DFT results

With rev-vdW-DF2, we obtain for CH3 adsorbed on Rh(211) precovered with hexafluoroacetylacetonate at 1.7 per nm² (1.78 nm² cell, hfac: hexafluoroacetylacetonate) (remark: the layer has a lower arrangement that the search missed; the search may have missed a lower arrangement of the layer) a shortest C-Rh distance (adsorbate C, surface Rh) of 2.10 Å, a shortest H-Rh distance (adsorbate H, surface Rh) of 1.94 Å and a length of the longest C-H bond within the adsorbed species of 1.15 Å.